Formula	System	Method	Remark	Result
the reaction MoO2I2* → MoOI2* + O* on Mo(321) precovered with 12.6 NH per nm²	1.11 nm² cell	harmonic transition-state theory on optB88-vdW//rev-vdW-DF2	the same calculation in rev-vdW-DF2 missed its lab check on clean surfaces' barriers; the barrier may be too high, as the path starts above the reactants' lowest state; the layer rearranges into a higher form than its reference, and a lower one may exist; may be too fast, as any rise to the separated fragments isn't counted	base-10 logarithm of the reaction probability per incident gas molecule at 300 °C, if not blocked by the layer 0.0
decomposition of HCl* to Cl* and H* on the (10-12) surface of NbSi2, Si-terminated and precovered with 5.2 Cl per nm²	in-plane cell area 1.53 nm²	harmonic transition-state theory on r2SCAN+rVV10//rev-vdW-DF2	the same calculation in rev-vdW-DF2 missed its lab check on clean surfaces' barriers; any barrier to entering the layer is left out	base-10 logarithm of the reaction probability per incident gas molecule at 300 °C, if not blocked by the layer -1.3
decomposition of surface-bound (CH3)3CNH2 to surface-bound CH3C(CH2)(CH3)NH2 and H on Ru(0001) with 4.9 coadsorbed C2H5 per nm²	in-plane cell area 1.02 nm²	harmonic transition-state theory on RPBE//rev-vdW-DF2	the layer has a lower arrangement that the search missed; the layer rearranges into a higher form than its reference, and a lower one may exist; the search may have missed a lower arrangement of the layer; any barrier to entering the layer is left out; may be too fast, as any rise to the separated fragments isn't counted	base-10 logarithm of the reaction probability per incident gas molecule at 300 °C, if not blocked by the layer -24.9
decomposition of surface-bound N2H4 to surface-bound NH2NH and H on Ir(111) with 2.9 coadsorbed PF3 per nm²	in-plane cell area 1.03 nm²	harmonic transition-state theory on r2SCAN+rVV10//rev-vdW-DF2	the same calculation in rev-vdW-DF2 missed its lab check on clean surfaces' barriers; any barrier to entering the layer is left out	base-10 logarithm of the reaction probability per incident gas molecule at 300 °C, if not blocked by the layer 0.0
reaction Ni(CH2CHCH2)(Cp)* → Ni(Cp)* + CH2CHCH2* on Ni/Si-terminated NiSi(111) precovered with 4.3 I per nm²	in-plane cell area 1.16 nm²	harmonic transition-state theory on RPBE//rev-vdW-DF2	the layer rearranges into a higher form than its reference, and a lower one may exist; any barrier to entering the layer is left out; may be too fast, as any rise to the separated fragments isn't counted	base-10 logarithm of the reaction probability per incident gas molecule at 300 °C, if not blocked by the layer -25.1
Si3H8* → SiH3SiHSiH3* + H* on Si-terminated NiSi2(111) with 15.6 Si/nm² preadsorbed	in-plane cell area 1.15 nm²	harmonic transition-state theory on RPBE//rev-vdW-DF2	-	reactive sticking coefficient at 300 °C (log10) -12.6
reaction SiH3CH3* → CH3* + SiH3* on Si-terminated PtSi(011) (axes b < a < c) precovered with 5.1 F per nm²	in-plane cell area 1.58 nm²	harmonic transition-state theory on rev-vdW-DF2	this method missed its lab check on clean surfaces' barriers	base-10 logarithm of the reaction probability per incident gas molecule at 300 °C, if not blocked by the layer -18.9
Co(CO)3(NO)* → Co(CO)3* + NO* on Si-terminated CoSi2(111) with 2.7 N(CH3)2 nm⁻² preadsorbed	in-plane cell area 1.12 nm²	harmonic transition-state theory on r2SCAN+rVV10//rev-vdW-DF2	the same calculation in rev-vdW-DF2 missed its lab check on clean surfaces' barriers; any barrier to entering the layer is left out; DFT didn't follow the whole path; may be too fast, as any rise to the separated fragments isn't counted	base-10 logarithm of the reaction probability per incident gas molecule at 300 °C, if not blocked by the layer -1.7
the reaction Al(CH3)2Cl* → Al(CH3)Cl* + CH3* on Al-terminated Al3Ta(110) precovered with 17.9 Ta per nm²	1.4 nm² cell	harmonic transition-state theory on optB88-vdW//rev-vdW-DF2	the same calculation in rev-vdW-DF2 missed its lab check on clean surfaces' barriers; no saddle, as the path falls straight to the products; may be too fast, as any rise to the separated fragments isn't counted; further bonds break past the saddle	reactive sticking coefficient at 300 °C (log10) 0.0
the reaction Al(C2H5)3* → Al(C2H5)2* + C2H5* on Al-terminated γ-TiAl(110) precovered with 8.8 Cl per nm²	1.37 nm² cell	harmonic transition-state theory on r2SCAN+rVV10//rev-vdW-DF2	the same calculation in rev-vdW-DF2 missed its lab check on clean surfaces' barriers; the surface itself rearranges; counts from the reactant's rearranged layer; the top may be too high, as its layer is in a higher form than the reactant's; the search may have missed a lower arrangement of the layer; may include a further rebuilding of the surface; the layer is metastable; any barrier to entering the layer is left out; the slab's lower magnetic state isn't used; may be too fast, as any rise to the separated fragments isn't counted	base-10 logarithm of the reaction probability per incident gas molecule at 300 °C, if not blocked by the layer -4.6
cleavage of MoO2Cl2* into MoO2Cl* + Cl* on a tetragonal MoSi2(112) slab terminated by Si and pre-covered by 6.5 CH3 per nm²	in-plane cell area 1.24 nm²	harmonic transition-state theory on optB88-vdW//rev-vdW-DF2	the same calculation in rev-vdW-DF2 missed its lab check on clean surfaces' barriers; the layer has a lower arrangement that the search missed; the surface itself rearranges; the layer rearranges into a higher form than its reference, and a lower one may exist; may include a further rebuilding of the surface; may be too fast, as any rise to the separated fragments isn't counted	base-10 logarithm of the reaction probability per incident gas molecule at 300 °C, if not blocked by the layer 0.0
MoOCl4* → MoOCl3* + Cl* on Si-terminated Mo3Si(110) with 8.9 Si/nm² preadsorbed	in-plane cell area 1.35 nm²	harmonic transition-state theory on rev-vdW-DF2	this method missed its lab check on clean surfaces' barriers; no saddle, as the path falls straight to the products; may be too fast, as any rise to the separated fragments isn't counted	reactive sticking coefficient at 300 °C (log10) 0.0
the reaction Si3H8* → SiH3SiH2* + SiH3* on Si-terminated MnP-type RhSi(011) (axes b < a < c) precovered with 4.4 PF3 per nm²	1.58 nm² cell	harmonic transition-state theory on rev-vdW-DF2	this method missed its lab check on clean surfaces' barriers; only an estimate, as no saddle converged	base-10 logarithm of the reaction probability per incident gas molecule at 300 °C, if not blocked by the layer -7.8
surface step SiCl4* → SiCl3* + Cl* on the Ni termination of δ-Ni2Si(100) (cell axes b < a < c) covered beforehand with 5.7 CO per nm²	in-plane cell area 1.05 nm²	harmonic transition-state theory on optB88-vdW//rev-vdW-DF2	the same calculation in rev-vdW-DF2 missed its lab check on clean surfaces' barriers; the layer rearranges into a higher form than its reference, and a lower one may exist; any barrier to entering the layer is left out; may be too fast, as any rise to the separated fragments isn't counted	base-10 logarithm of the reaction probability per incident gas molecule at 300 °C, if not blocked by the layer -4.2
the reaction Sc(acac)3* → Sc(CH3C(O)CHC(CH2)O)(acac)2* + H* on Al/Sc-terminated Al3Sc(111) precovered with 3.4 C2H5 per nm²	2.03 nm² cell, acac: acetylacetonate	harmonic transition-state theory on RPBE//rev-vdW-DF2	any barrier to entering the layer is left out; may be too fast, as any rise to the separated fragments isn't counted	base-10 logarithm of the reaction probability per incident gas molecule at 300 °C, if not blocked by the layer -44.8
surface reaction Ti(CH3)Cl3_ad → Ti(CH3)Cl2_ad + Cl_ad on Al-terminated Al3Ti(110) in the presence of 17.1 coadsorbed H per nm²	in-plane cell area 1.4 nm²	harmonic transition-state theory on r2SCAN+rVV10//rev-vdW-DF2	the same calculation in rev-vdW-DF2 missed its lab check on clean surfaces' barriers; the search may have missed a lower arrangement of the layer; any barrier to entering the layer is left out; may be too fast, as any rise to the separated fragments isn't counted	base-10 logarithm of the reaction probability per incident gas molecule at 300 °C, if not blocked by the layer 0.0